| Compound | Symmetry | System | Functional | Remark | Result |
|---|---|---|---|---|---|
| AlKTe2 | C2/c | - | HSE06+D3 | - | computed minimum direct band gap 2.85 eV; computed band gap with SOC 2.74 eV; volumetric mass density 4.04 g/cc; ΔE vs. competing phases 36 meV atom⁻¹ |
| Zr2GaSi | Amm2 | - | r²SCAN | - | magnetization M 0.00 μB per atom |
| Mg3In2Se6 | R3 | - | r²SCAN+rVV10 | - | volumetric mass density 4.23 g/cc; ΔE vs. competing phases 39 meV atom⁻¹; cohesive energy per atom 3.53 eV atom⁻¹ |
| LaRbSe4 | P4/nbm | (1 1 3) surface | r²SCAN+rVV10 | - | specific surface energy 0.49 J/m^2 |
| Ru2CoSc3 | Cmmm | - | r²SCAN | - | average volume per atom 16.1 Å³ per atom |
| Sr16Ge7O28(CO4) | P1 | - | r²SCANh | - | computed band-gap energy 5.00 eV |
| MnHf24Si15 | Imm2 | (1 1 0) surface | r²SCAN | - | specific surface energy 2.20 J/m^2 |
| LaFeB | P4/nmm | - | r²SCAN | - | average volume per atom 18.6 Å³ per atom |
| Bi24PdSb7S48 | P1 | (111) surface | r²SCAN+rVV10 | may be polar | specific surface energy 0.31 J/m^2 |
| Co4Mn3Ge | R-3m | - | r²SCAN | - | bulk elastic modulus 208 GPa |
| ZnCu2GeTe2S2 | C2 | - | r²SCAN | - | volumetric mass density 5.39 g/cc; ΔE vs. competing phases 58 meV atom⁻¹; cohesive energy per atom 3.31 eV atom⁻¹ |
| Cu3Nb2O8 | P-1 | (112) surface | r²SCAN | - | specific surface energy 0.78 J/m^2 |
| Ge3N4 | P31c | (11-20) surface | r²SCAN+rVV10 | may be polar | specific surface energy 2.24 J/m^2 |
| RuNi5Sc6 | Cmmm | - | r²SCAN | - | average volume per atom 15.7 Å³ per atom |
| ZrHfN2 | R-3m | (10-14) surface | the study of adsorption in BEEF-vdW (on RPBE's structures) | - | standard deviation of the oxygen adsorption energy over the BEEF-vdW ensemble 0.38 eV |
| Mo2Tm2C3 | C2/m | - | r²SCAN | - | enthalpy of formation -0.51 eV atom⁻¹ |
| Cs2GeTe3 | C2/m | - | r²SCAN+rVV10 | - | volumetric mass density 4.54 g/cc; ΔE vs. competing phases 14 meV atom⁻¹; cohesive energy per atom 2.99 eV atom⁻¹ |
| Sn2Ir2Si | P6_3/mmc | - | r²SCAN | - | enthalpy of formation -0.16 eV atom⁻¹ |
| Cd7HgSi8As4P12 | P1 | - | r²SCANh | - | enthalpy of formation -0.26 eV atom⁻¹ |
| Y2NaNS2 | P-3m1 | - | r²SCAN | - | average volume per atom 19.4 Å³ per atom |
| AgPrAsP | P2_1/m | - | r²SCAN+rVV10 | 4f moments left out | magnetization M 0.00 μB per atom |
| Ca8NbMo15O32 | C2/m | - | r²SCAN+U | - | magnetization M 0.12 μB per atom |
| CaMg3O4 | Pm-3m | (110) surface | r²SCAN+rVV10 | - | specific surface energy 1.30 J/m^2 |
| CuVTi | P4/nmm | (1 0 2) surface | r²SCAN | - | specific surface energy 2.27 J/m^2 |